HSE06 (relaxed in HSE06) predicts that one N atom replacing one O atom in a-InGaZnO₄ cooled at a rate of 270 K ps⁻¹ (at an O site originally bonded to Ga at 1.90 Å, Ga at 2.04 Å, In at 2.12 Å, In at 2.30 Å) (remark: a learned potential made the glass; not checked against measurements, and a related check on crystals missed; one site in one model) has a reaction energy ΔE for V_O (charge 0) + ½N₂ → filled site (charge -1) with E_F at the conduction band minimum (negative if favourable) of 0.20 eV and a reaction energy ΔE for V_O (charge +2) + ½N₂ → filled site (charge -1) with E_F at the conduction band minimum (negative if favourable) of 1.23 eV.